Simulation summary

Crystal	Symmetry	System	Method	Remark	Result
MgSc2MoO6	R3	Sb substituting for Mg, 1 in 4	B3LYP	-	theoretical occupied-unoccupied gap 1.826 eV; net μ_spin per cell 9 Bohr magnetons; largest single-site spin moment (m_max) 1.887 Bohr magnetons
K2Li2ZrTe4	C222	V substituting for Zr, 1 in 4	GGA-PBEsol	-	theoretical occupied-unoccupied gap 0.151 eV
HgS	P42/mnm	neutral S-on-Hg antisite, 32-atom cell	M06-HF	-	theoretical occupied-unoccupied gap 5.012 eV
SrRh2P2	P3221	-	r2SCAN+D3(BJ)-ATM	-	theoretical occupied-unoccupied gap 0.186 eV
In7As3Sb4	R3m	-	HSE06 hybrid DFT	-	theoretical occupied-unoccupied gap 0.000 eV
Li2InGaSe4	I-4	neutral In vacancy, 40-atom cell	WC	-	theoretical occupied-unoccupied gap 0.000 eV
Ba6S5Te	C2/m	Bi substituting for Te, 1 in 4	HSE06+SOC	-	theoretical occupied-unoccupied gap 0.977 eV
Ca2HgBr6	C2/m	neutral Br vacancy (next to 1 Ca and 2 Hg), 27-atom cell	vdW-DF3-opt2	-	theoretical occupied-unoccupied gap 0.000 eV
Cu2K3O4	Cmcm, no. 63	-	HISS	-	theoretical occupied-unoccupied gap 2.377 eV; largest single-site spin moment (m_max) 0.712 Bohr magnetons
stannite-type copper cadmium tin sulphide	-	Mn on the Cu site (MnCu), 1 in every 8 substituted	GGA-PBEsol	doubtful: the moment doesn't fit the electron count, so bands are partly filled on this k-mesh	theoretical occupied-unoccupied gap 0.000 eV
skutterudite rhodium triarsenide	-	Co on the Rh site (CoRh), 1 in every 8 substituted	r2SCAN meta-GGA	-	theoretical occupied-unoccupied gap 0.000 eV
Hf3Pd4Bi2Sb2	Fmm2	-	GAM	-	theoretical occupied-unoccupied gap 0.064 eV
ecandrewsite (zinc metatitanate)	-	Ir on the Ti site (IrTi), 12.5% Ir doping	HISS	-	theoretical occupied-unoccupied gap 2.631 eV; net μ_spin per cell 1 Bohr magnetons; largest single-site spin moment (m_max) 0.632 Bohr magnetons
AlN7Sc6	R-3m, no. 166	Ge on the N site (GeN) (site 1 of 4), 4.76% Ge doping	PBE0	doubtful: the moment doesn't fit the electron count, so bands are partly filled on this k-mesh	theoretical occupied-unoccupied gap 0.000 eV; net μ_spin per cell 0.555 Bohr magnetons; largest single-site spin moment (m_max) 0.181 Bohr magnetons
Mg4O8SiSn	C2/m, no. 12	neutral Si self-interstitial (Si_i), 28-atom simulation cell	DFT-LDA	-	theoretical occupied-unoccupied gap 0.827 eV
ordered InP0.5As0.5	Pca2_1, no. 29	-	HSE06 hybrid DFT	-	theoretical occupied-unoccupied gap 0.099 eV